Compound; Case; Method; Remark; Result
Ir–CH2CHCCH2 bond cleavage in adsorbed Ir(CH2CHCCH2), giving Ir* + CH2CHCCH2*, on Ir(211); -; RPBE//rev-vdW-DF2; this method puts whole depositions too far uphill; surface reaction energy ΔE, each adsorbate in its own cell 0.05 eV
amorphous Si3N4 with 4.3 × 10¹⁴ F/cm² and 4.3 × 10¹⁴ NH/cm²; "etch step (*N)2SiF2 + COF2(g) → (*N)SiF3 + *N(COF) (COF2 breaking the Si-N back bond; once the site has reacted with 1 HF), at the Si that starts bonded to F at 1.58, F at 1.58, N at 1.72 and N at 1.74 Å, whose 1.72 Å bond breaks, 1.16 nm² cell"; RPBE//r²SCAN+rVV10; "not checked against measurements; its edge-sharing tetrahedra may be unusually reactive; one patch of a glass that a learned potential made; one site of one small amorphous model; the surface is metastable, as it has a lower form"; reaction energy ΔEr (product relative to isolated reactants) -0.45 eV
amorphous TiO2 with 4.1 OH per nm²; "reaction [C2H5O]* + MoO2Cl2 → Cl* + [C2H5O]MoO2Cl at a full inhibitor layer of ethanol (bound by EtOH + OH* → C2H5O* + H2O; 4.1 per nm²), 1.46 nm² cell"; HSE06-D3(BJ)//r²SCAN+rVV10; "not checked against measurements; one patch of a glass that a learned potential made"; reaction energy between isolated reactants and isolated products 0.02 eV
otherwise unpassivated Si(001)-(2×1); "reaction BCl* → B* + Cl* (decomposition of an adsorbed fragment; the group's Cl moves to a surface Si atom that is bonded to its site) bridging neighbouring atoms of two dimers in one row (Si and Si), 2.36 nm² cell"; rev-vdW-DF2//r²SCAN+rVV10; "not checked against measurements; a state with two lone dangling bonds may have a lower, spin-polarized form; the surface rearranged as it relaxed"; energy of the products relative to the reactants 0.02 eV
decomposition of CH3CH* into CH3C* and H* over the Mo/Si-terminated (110) facet of MoSi2 in its tetragonal phase; -; r²SCAN+rVV10//rev-vdW-DF2; not checked against measurements; surface reaction energy ΔE, each adsorbate in its own cell -0.45 eV
the reaction Rh(acac)* → Rh(CH3C(O)CHC(CH2)O)* + H* on Rh(211); acac: acetylacetonate; rev-vdW-DF2; this method puts whole depositions too far uphill; surface reaction energy ΔE, each adsorbate in its own cell -0.56 eV
bare TiN(100) slab; "reaction RuO4 → RuO3* + O* at a full inhibitor layer of 1,3-dimethylimidazol-2-ylidene (bound by IMe → C5H7N2* + ½ H2; 3.4 per nm²), 1.78 nm² cell"; r²SCAN+rVV10; "not checked against measurements; its electronic state is in doubt; other bonds change too"; reaction energy from the separated reactants to the adsorbed products -6.31 eV
*AlHCl2 → *AlHCl + *Cl over W(110); -; r²SCAN+rVV10//rev-vdW-DF2; this method puts whole depositions too far uphill; surface reaction energy ΔE, each adsorbate in its own cell -0.42 eV
Mo(CO)3(ads) → Mo(CO)2(ads) + CO(ads) on Mo3Si(110) with Si termination; -; rev-vdW-DF2; this method puts whole depositions too far uphill; surface reaction energy ΔE, each adsorbate in its own cell 0.25 eV
fluorinated monoclinic ZrO2(-111), with 18.0 F per nm²; etch step *ZrF5 + HF(g) → *ZrF5-F + H (on 1 O) (HF splitting its H-F bond), 1.33 nm² cell; HSE06-D3(BJ)//r²SCAN+rVV10; "not checked against measurements; a surface atom is also pulled from its site; the surface is metastable, as it has a lower form"; reaction energy ΔEr (product relative to isolated reactants) 0.64 eV
*Pt(CH2CHCH2) → *Pt(CH2CHCH) + *H over Pt(111); -; optB88-vdW//rev-vdW-DF2; this method puts whole depositions too far uphill; surface reaction energy ΔE, each adsorbate in its own cell 0.35 eV
surface reaction CH2C(CH2)N_ads → CH2CN_ads + CH2_ads over Cu(111); -; r²SCAN+rVV10//rev-vdW-DF2; not checked against measurements; surface reaction energy ΔE, each adsorbate in its own cell 0.82 eV
the reaction CH3C(CH)N* → CH3CN* + CH* on Mo(110); -; RPBE//rev-vdW-DF2; not checked against measurements; surface reaction energy ΔE, each adsorbate in its own cell -0.64 eV
reaction Rh(acac)3* + H* → Rh(acac)2* + Hacac* on Al/Rh-terminated RhAl(110); Hacac: acetylacetone (enol), acac: acetylacetonate; optB88-vdW//rev-vdW-DF2; this method puts whole depositions too far uphill; surface reaction energy ΔE, each adsorbate in its own cell -1.58 eV
reaction Co(iPr-amd)* + O* → Co(CH3CH(CH2)NC(CH3)NCH(CH3)CH3)* + OH* on Co(0001); iPr-amd: N,N'-diisopropylacetamidinate; optB88-vdW//rev-vdW-DF2; this method puts whole depositions too far uphill; surface reaction energy ΔE, each adsorbate in its own cell 0.33 eV
a-MoO3 surface (4.1 OH nm⁻²) representing the native oxide of molybdenum; "reaction O-H* + MoCl5 → O-MoCl4* + HCl at a full inhibitor layer of ethanol (bound by EtOH + OH* → C2H5O* + H2O; 3.4 per nm²), less one molecule per cell,, 1.46 nm² cell"; rev-vdW-DF2//r²SCAN+rVV10; "not checked against measurements; one patch of a glass that a learned potential made"; reaction energy from the separated reactants to the adsorbed products -0.79 eV
the reaction SiI2CH2CHCH2* → SiICH2CHCH2* + I* on Si-terminated PtSi(011) (axes b < a < c); -; optB88-vdW//rev-vdW-DF2; not checked against measurements; surface reaction energy ΔE, each adsorbate in its own cell -0.39 eV
a-HfO2 with a surface OH coverage of 6.7 per nm²; "reaction [C6H5S]* + HfCl4 → Cl* + [C6H5S]HfCl3 at a full inhibitor layer of benzenethiol (bound by PhSH + OH* → C6H5S* + H2O; 4.2 per nm²), 1.19 nm² cell"; ωB97M-V//r²SCAN+rVV10; "not checked against measurements; in the adsorbed product the ligand only bridges to the surface; one patch of a glass that a learned potential made; other bonds change too"; reaction energy from the separated reactants to the adsorbed products -0.77 eV
amorphous WO3 with 4.1 × 10¹⁴ OH/cm² (model of W native oxide); reaction O-H* + MoF6 → O-MoF5* + HF, 1.46 nm² cell; optB88-vdW//r²SCAN+rVV10; "not checked against measurements; one patch of a glass that a learned potential made"; reaction energy between isolated reactants and isolated products -0.39 eV
hydrogen-terminated Si(001)-2×1 surface; reaction H* + H* → H2(g) (recombinative desorption) at facing atoms of two dimer rows (Si-H and Ge-H), 2.36 nm² cell; rev-vdW-DF2//r²SCAN+rVV10; "not checked against measurements; the path was followed in a higher electronic state"; "reaction energy, final state = products on the surface before desorption 1.91 eV; desorption energy E_des (gaseous product) 0.06 eV"
the reaction SiCl2N(CH3)2* → N(CH3)2* + SiCl2* on Co/Si-terminated CoSi(100); -; RPBE//rev-vdW-DF2; not checked against measurements; surface reaction energy ΔE, each adsorbate in its own cell 0.43 eV
bare NiAl(110) slab; reaction Mo(CO)6 → Mo(CO)5* + CO*, 0.92 nm² cell; optB88-vdW//r²SCAN+rVV10; not checked against measurements; adsorbed-product state energy with respect to the isolated reactants (with annealing of the surface) -1.48 eV
α-AlF3(01-12) at the pentacoordinated surface site; ligand transfer F* + BCl3 → Cl* + BFCl2, which hands Cl to a top Al atom (originally bonded to 5 F), 1.92 nm² cell; HSE06-D3(BJ)//r²SCAN+rVV10; "not checked against measurements; the ligand ends on another atom"; "ΔE (separated reactants → separated products) -0.29 eV; desorption energy of the product molecule 0.18 eV"
hydrogenated amorphous SiCN with 39 atomic percent hydrogen (simulated as Si36N22C28H54); reaction Si-CH3 + HBr → Si-Br + CH4 of one molecule with one Si-CH3 bond, at one 1.87 Å bond picked as typical, with the attacked Si bonded to 1 H and 3 C, and the leaving C to 3 H and 1 Si at angles of 105°, 113° and 114° to the bond; rev-vdW-DF2 on r²SCAN+rVV10 geometries; "the same calculation in r2SCAN+rVV10 missed its lab check on reaction energies; the glass is a bond-switching model"; energy of reaction (referenced to the free gas and pristine glass, with the byproduct desorbed to the gas phase, negative when favorable) -1.18 eV
a-SiO2 with a surface OH coverage of 4.1 per nm²; "reaction O-H* + Hf(NMe2)4 → O-Hf(NMe2)3* + HNMe2 (Hf(NMe2)4 = tetrakis(dimethylamido)hafnium) at a full inhibitor layer of pivalic acid (bound by tBuCOOH + OH* → C5H9O2* + H2O; 2.8 per nm²), 1.45 nm² cell"; ωB97M-V//r²SCAN+rVV10; "not checked against measurements; one patch of a glass that a learned potential made; the slab has a lower form"; "reaction energy from the separated reactants to the adsorbed products -1.11 eV; reaction energy between isolated reactants and isolated products -1.56 eV"
the reaction Si3H8* → SiH3SiH2* + SiH3* on Si-terminated IrSi(011) (axes b < a < c); -; rev-vdW-DF2; "not checked against measurements; an adsorbate has partly split"; surface reaction energy ΔE, each adsorbate in its own cell -3.02 eV
native oxide of Co metal (wurtzite CoO(0001) model, 5.7 bridging OH groups per nm²); "reaction [C2H3O2]* + Ru(tmm)(CO)3 → [C2H3O2]Ru(tmm)(CO)2* + CO (Ru(tmm)(CO)3 = tricarbonyl(trimethylenemethane)ruthenium) at a full inhibitor layer of acetic acid (bound by AcOH + OH* → C2H3O2* + H2O; 5.7 per nm²), less one molecule per cell,, 1.40 nm² cell"; optB88-vdW//r²SCAN+rVV10; "not checked against measurements; this method nearly closes the oxide's gap"; "reaction energy from the separated reactants to the adsorbed products 0.54 eV; reaction energy between isolated reactants and isolated products 1.52 eV"
the reaction Al(CH3)Br2* → Al(CH3)Br* + Br* on Al-terminated γ-TiAl(110); -; optB88-vdW//rev-vdW-DF2; this method puts whole depositions too far uphill; surface reaction energy ΔE, each adsorbate in its own cell 0.11 eV
surface reaction Al(CH3CH(CH2)CH3)3Cl(ads) → Al(CH3CH(CH2)CH3)2Cl(ads) + CH3CH(CH2)CH3(ads) on aluminum-terminated Al3Ta(110); -; RPBE//rev-vdW-DF2; "this method puts whole depositions too far uphill; a pose with a barely broken bond is lower"; surface reaction energy ΔE, each adsorbate in its own cell -0.34 eV
loss of one F atom from adsorbed AlFI2 to the surface, forming AlI2* and F*, on Al-terminated Al3Ti(110); -; RPBE//rev-vdW-DF2; this method puts whole depositions too far uphill; surface reaction energy ΔE, each adsorbate in its own cell 0.29 eV
otherwise H-terminated GaN(0001); reaction CH3* + H* → CH4(g) (recombinative desorption) at two neighbouring top atoms (Ga-CH3 and Ga-H), H on three top atoms in four, 1.05 nm² cell; HSE06-D3(BJ)//r²SCAN+rVV10; not checked against measurements; "reaction energy to the separated products 2.28 eV; reaction energy, final state = products on the surface before desorption 2.08 eV; desorption energy E_des (gaseous product) 0.20 eV"
HCHO* → HCO* + H* on Hf/N-terminated HfN(100); -; r²SCAN+rVV10//rev-vdW-DF2; "not checked against measurements; the program warned about an electronic state"; surface reaction energy ΔE, each adsorbate in its own cell 0.58 eV